Simulation summary

| crystal | case | theory | remark | result |
|---|---|---|---|---|
| Me2S2 adsorbed on bare Cu(111) | coverage 1.14 per nm², intact | vdW-DF2 | the same calculation in r2SCAN+rVV10 missed its lab check; at best metastable, as a reacted form is lower in r2SCAN+rVV10 | E_ads (negative for stable adsorption) -0.56 eV |
| HI adsorbed on Ni-terminated δ-Ni2Si(100) (axes b < a < c) | - | r2SCAN+rVV10//rev-vdW-DF2 | the same calculation in rev-vdW-DF2 missed its lab check | adsorption energy (negative values indicate binding) -0.87 eV |
| RuO4 adsorbed on fluorinated monoclinic HfO2(-111), with 18.3 F per nm² | coverage 0.76 per nm², intact | r2SCAN+rVV10 | not checked against measurements; the surface is metastable, as it has a lower form; a bond of the surface opens | E_ads (negative for stable adsorption) -0.70 eV |
| HF adsorbed on α-quartz SiO2(10-10) with 7.6 vicinal silanols per nm² | coverage 0.76 per nm², intact | RPA@PBEsol//r2SCAN+rVV10 | not checked against measurements | E_ads (negative for stable adsorption) -0.46 eV |
| HCl/fluorinated rutile-TiO₂(110) (F_t 5.2 nm⁻², F_br 5.2 nm⁻²) | coverage 0.87 per nm², intact | RPBE-D3//r2SCAN+rVV10 | not checked against measurements; depends on the slab's thickness; the surface is metastable, as it has a lower form | E_ads (negative for stable adsorption) -0.20 eV |
| benzotriazole adsorbed on bare α-Al2O3(0001) | coverage 0.73 per nm², intact | r2SCAN+rVV10 | - | E_ads (negative for stable adsorption) -2.06 eV |
| RuO₄ adsorbed on the clean InP(110) surface | coverage 0.68 per nm², intact | ωB97M-V//r2SCAN+rVV10 | the same calculation in r2SCAN+rVV10 missed its lab check; partly dissociated, with a bond stretched by over 18%; at best metastable, as a reacted form is lower in r2SCAN+rVV10 | E_ads (negative for stable adsorption) -4.40 eV |
| β-phase Si₃N₄(0001) with 6.0 OH and 6.0 NH per square nanometre and HfCl₄ adsorbed on it | coverage 0.67 per nm², intact | HSE06-D3//r2SCAN+rVV10 | not checked against measurements; the surface is metastable, as it has a lower form; a bond of the surface opens | E_ads (negative for stable adsorption) -1.60 eV |